When rhombohedral AgNi2AsO6 (R3, #146) is calculated with HSE06, the calculated band gap is 1.22 eV.
We ran r2SCAN on tetragonal Ba2InGa3Sn4 (P-4m2, #115) and found that its states at the Fermi level per eV per atom of its element (Ba 5d) is 0.28, its states at the Fermi level per eV per atom of its element (In 5s) is 0.12, its states at the Fermi level per eV per atom of its element (In 5p) is 0.28, its states at the Fermi level per eV per atom of its element (Ga 4s) is 0.087, its states at the Fermi level per eV per atom of its element (Ga 4p) is 0.22 and its states at the Fermi level per eV per atom of its element (Sn 5s) is 0.048.
We ran r2SCAN+rVV10 on rhombohedral BaYTe2 (R-3m, #166) and found that its states at Fermi level with spin-orbit coupling is 0.45 per eV per atom.
When Cd3AsIBr2 (Pm) is calculated with r2SCAN+rVV10, the electrons per atom (filled shells, Cd 4d) is 10, the band centre from the valence band top (filled shells, Cd 4d) is -8.22 eV, the electrons per atom (filled shells, As 4s) is 1.8, the band centre from the valence band top (filled shells, As 4s) is -10.04 eV, the electrons per atom (filled shells, As 4p) is 4.5 and the band centre from the valence band top (filled shells, As 4p) is -1.49 eV.